Calculated properties

At the rMS-RPBEl level, CoNi3Mn4 (Im-3m) (remark: doubtful: it includes the strain energy of another functional's geometry) shows an energy relative to the composition-weighted average of NiMn and CoMn in their Pm$\bar{3}$m forms of -23.03 meV per atom.

At the revTPSS level, cubic Co$_{3}$NiMn$_{4}$ intermetallic (Im$\bar{3}$m) (remark: doubtful: it includes the strain energy of another functional's geometry) shows an energy relative to the composition-weighted average of NiMn and CoMn in their Pm$\bar{3}$m forms of -1.147 meV per atom.

At the PET-OMat-S (machine-learned potential) level, CoNiMn2 (P4/mmm) shows an energy relative to the composition-weighted average of NiMn and CoMn in their Pm$\bar{3}$m forms of -1.287 meV per atom.